Calculated properties

[PBEsol] HfTiO4 (space group P21), -0.8% biaxial strain in the (001) plane: lattice parameter a = 4.906 Å, lattice parameter b = 4.993 Å, unit cell dimension c = 5.142 Å, ρ = 7.754 g/cc, mean nearest-neighbour distance = 1.977 Å, shortest center-to-vertex distance in the Hf coordination polyhedron = 2.020 Å; vs lab value: unstrained HfTiO4 (Pbcn): density = 7.21 g/cm³
[PBE+U] K2CoNiO3 (space group #15): lattice parameter a = 13.51 Å, lattice parameter b = 11.98 Å, unit cell dimension c = 5.691 Å, conventional-cell β = 112.6 deg
[PBE] Ga5N2P2As (space group #160): lattice parameter a = 3.669 Å, unit cell dimension c = 45.42 Å, ρ = 4.829 g/cc, mean nearest-neighbour distance = 2.152 Å, shortest center-to-vertex distance in the Ga coordination polyhedron = 1.951 Å, longest Ga–neighbour distance in the first coordination sphere = 2.466 Å
[PBE] Tl2Pb2CuO6 (space group #139): lattice parameter a = 3.831 Å, unit cell dimension c = 23.29 Å, ρ = 9.547 g/cc, mean nearest-neighbour distance = 2.117 Å, shortest center-to-vertex distance in the O coordination polyhedron = 1.916 Å, longest O–neighbour distance in the first coordination sphere = 2.075 Å
[PBE] β-GaAlO3, +3% uniaxial strain along [010]: lattice parameter a = 12.08 Å, lattice parameter b = 3.117 Å, unit cell dimension c = 5.771 Å, ρ = 4.552 g/cc, mean nearest-neighbour distance = 1.828 Å, shortest center-to-vertex distance in the Ga coordination polyhedron = 1.975 Å
[r2SCAN] KTaS3 (space group #160), at 6 GPa: lattice parameter a = 6.715 Å, unit cell dimension c = 8.300 Å, ρ = 4.860 g/cc, mean nearest-neighbour distance = 2.479 Å, shortest center-to-vertex distance in the S coordination polyhedron = 2.269 Å, longest S–neighbour distance in the first coordination sphere = 2.531 Å
[PBEsol] Fe6PtCo (space group #123): lattice parameter a = 4.044 Å, unit cell dimension c = 5.759 Å, ρ = 10.39 g/cc, mean nearest-neighbour distance = 2.460 Å, shortest center-to-vertex distance in the Co coordination polyhedron = 2.437 Å, longest Co–neighbour distance in the first coordination sphere = 2.437 Å
[rVV10] FeTaSe4 (space group #187), spins alternating (0001) planes: lattice parameter a = 3.447 Å, unit cell dimension c = 12.45 Å, ρ = 7.163 g/cc, mean nearest-neighbour distance = 2.541 Å
[PBEsol] B2 BeNi: lattice parameter a = 2.584 Å, ρ = 6.519 g/cc, mean nearest-neighbour distance = 2.237 Å, shortest center-to-vertex distance in the Be coordination polyhedron = 2.237 Å, longest Be–neighbour distance in the first coordination sphere = 2.237 Å; vs lab value: a = 2.608 Å (CsCl type (B2)), density = 6.252 g/cm³ (X-ray density)
[PBEsol] rocksalt germanium selenide (space group #225): lattice parameter a = 5.561 Å, ρ = 5.855 g/cc, mean nearest-neighbour distance = 2.781 Å; vs lab value: a = 5.73 Å (high-temperature cubic B1); GeSe (orthorhombic, Pnma): density = 5.6 g/cm³ (298 K)
[PBE] Fe7Co5Ni2 (space group #65): lattice parameter a = 4.017 Å, lattice parameter b = 28.10 Å, unit cell dimension c = 2.862 Å, ρ = 8.256 g/cc, mean nearest-neighbour distance = 2.457 Å, shortest center-to-vertex distance in the Ni coordination polyhedron = 2.453 Å
[PBE] ordered Hf0.5Zr0.5NbN2 (space group #47), +0.75% biaxial strain in the (100) plane: lattice parameter a = 3.151 Å, lattice parameter b = 4.528 Å, unit cell dimension c = 6.412 Å, ρ = 9.285 g/cc, mean nearest-neighbour distance = 2.238 Å, shortest center-to-vertex distance in the Zr coordination polyhedron = 2.264 Å
[LDA] bismuth sodium titanate (space group #99), at 4 GPa: lattice parameter a = 5.359 Å, unit cell dimension c = 3.942 Å, ρ = 6.214 g/cc, mean nearest-neighbour distance = 1.952 Å, shortest center-to-vertex distance in the O coordination polyhedron = 1.772 Å, longest O–neighbour distance in the first coordination sphere = 1.920 Å; vs lab value: Na0.5Bi0.5TiO3 (alloy, rhombohedral perovskite, R3c) at ambient pressure: density = 6.01 g/cm³ (ceramic, X-ray density, powder XRD Rietveld)
[PBE+D3(BJ)] AuSbPBr (space group P3m1): lattice parameter a = 3.639 Å, unit cell dimension c = 17.68 Å, ρ = 7.037 g/cc, mean nearest-neighbour distance = 2.499 Å, longest Au–neighbour distance in the first coordination sphere = 2.627 Å
[rVV10] Si2CGe (space group #187), at 1 GPa: lattice parameter a = 3.638 Å, unit cell dimension c = 7.324 Å, ρ = 2.785 g/cc, mean nearest-neighbour distance = 2.101 Å, shortest center-to-vertex distance in the Ge coordination polyhedron = 2.101 Å, longest Ge–neighbour distance in the first coordination sphere = 2.101 Å
[PBEsol] ordered PbS0.6Te0.4 (space group #166): lattice parameter a = 4.323 Å, unit cell dimension c = 52.90 Å, ρ = 8.071 g/cc, mean nearest-neighbour distance = 3.034 Å
[PBE] ordered Bi2S0.5Se1.5Te, 2D sheet: lattice parameter a = 4.237 Å, lattice parameter b = 7.338 Å, mean nearest-neighbour distance = 2.946 Å, thickness d from the bottommost to the topmost atom = 7.270 Å
[PBEsol] LiVP3O10H (space group C2): lattice parameter a = 9.208 Å, lattice parameter b = 8.829 Å, unit cell dimension c = 6.249 Å, ρ = 2.199 g/cc, mean nearest-neighbour distance = 1.526 Å, conventional-cell β = 112.1 deg
[PBE+D3(BJ)] Sn2S2SeTe (space group P3m1): lattice parameter a = 3.805 Å, unit cell dimension c = 11.96 Å, ρ = 5.626 g/cc, mean nearest-neighbour distance = 2.695 Å, shortest center-to-vertex distance in the Te coordination polyhedron = 2.921 Å, longest Te–neighbour distance in the first coordination sphere = 2.921 Å
[PBEsol] IrRh2Al3 (space group C2/m), -3.6% biaxial strain in the (001) plane: lattice parameter a = 8.130 Å, lattice parameter b = 5.736 Å, unit cell dimension c = 6.806 Å, ρ = 10.51 g/cc, mean nearest-neighbour distance = 2.487 Å, shortest center-to-vertex distance in the Rh coordination polyhedron = 2.487 Å
[r2SCAN] Pd5IrGeSi2 (space group #38), +3% biaxial strain in the (010) plane: lattice parameter a = 3.828 Å, lattice parameter b = 10.51 Å, unit cell dimension c = 6.731 Å, ρ = 10.46 g/cc, mean nearest-neighbour distance = 2.424 Å, shortest center-to-vertex distance in the Si coordination polyhedron = 2.312 Å
[PBE] tin disulfide (space group #227): lattice parameter a = 10.54 Å, ρ = 4.145 g/cc, mean nearest-neighbour distance = 2.602 Å; vs lab value: SnS2 (α): density = 4.5 g/cm³
[PBEsol] ordered Sn1.5Ge0.5C (space group #119), +1% uniaxial strain along [110]: lattice parameter a = 3.810 Å, unit cell dimension c = 16.17 Å, ρ = 6.408 g/cc, mean nearest-neighbour distance = 2.289 Å, shortest center-to-vertex distance in the C coordination polyhedron = 2.230 Å, longest C–neighbour distance in the first coordination sphere = 2.252 Å
[LDA] lithium tellurite (space group #9): lattice parameter a = 5.414 Å, lattice parameter b = 9.251 Å, unit cell dimension c = 6.119 Å, ρ = 4.471 g/cc, mean nearest-neighbour distance = 1.910 Å, conventional-cell β = 113.3 deg